DFT results

With r2SCAN+rVV10, we obtain for Mo(C6H6)2 adsorbed on a full inhibitor layer of acetylacetone (enol) (bound by Hacac + OH* → C5H7O2* + H2O; 3.6 per nm²) on amorphous Al2O3 with 7.2×10¹⁴ OH/cm² (in-plane cell area 1.11 nm²) (remark: one patch of a glass that a learned potential made; the slab has a lower form) a shortest distance from the molecule's C to an inhibitor's H of 2.62 angstrom, a precursor Mo height above the top non-hydrogen atom of the undisturbed layer of 2.6 angstrom and a Bader charge of the adsorbate of 0.00 e. With r2SCAN+rVV10, we obtain for methoxo(methyl)bis(methylcyclopentadienyl)hafnium adsorbed on a full inhibitor layer of acetic acid (bound by AcOH → C2H3O2* + ½ H2; 7.6 per nm²), less one molecule per cell, on bare Ru(0001) (1.57 nm² cell) a shortest distance from the molecule's C to an inhibitor's H of 2.55 angstrom, a precursor Hf height above the top non-hydrogen atom of the undisturbed layer of 3.8 angstrom and a Bader charge of the adsorbate of 0.01 e. Calculations on bis(tert-butylimido)bis(dimethylamido)molybdenum adsorbed on a full inhibitor layer of bis(dimethylamino)dimethylsilane (bound by SiMe2(NMe2)2 + H* → SiC4H12N* + C2H7N; 2.1 per nm²) on amorphous SiO2 with 4.1×10¹⁴ OH/cm² (in-plane cell area 1.45 nm²) with r2SCAN+rVV10 (remark: one patch of a glass that a learned potential made; the slab has a lower form) yield a shortest distance from the molecule's C to an inhibitor's H of 2.69 angstrom, a precursor Mo height above the top non-hydrogen atom of the undisturbed layer of 2.2 angstrom and a Bader charge of the adsorbate of 0.01 e. Calculations on (cyclopentadienyl)tris(dimethylamido)hafnium adsorbed on a full inhibitor layer of hexanethiol (bound by HexSH → C6H13S* + ½ H2; 6.1 per nm²) on pristine W(110) (in-plane cell area 1.48 nm²) with r2SCAN+rVV10 yield a shortest distance from the molecule's C to an inhibitor's H of 2.68 angstrom, a precursor Hf height above the top non-hydrogen atom of the undisturbed layer of 4.5 angstrom and a Bader charge of the adsorbate of 0.00 e.